First-principles data

formula; case; method; remark; stable charge across the gap of 4H-SiC [e]
C dangling bond (backed by three Si) with added H near the interface of nitrided SiO2 on the polar faces of 4H-SiC; 1.0 Å into the 4H-SiC from interface 2, the C face, (000-1), of 4H-SiC against nitrided SiO2; HISS; "one site in one model; shallow levels aren't counted; a lower structure may be missing"; 0.00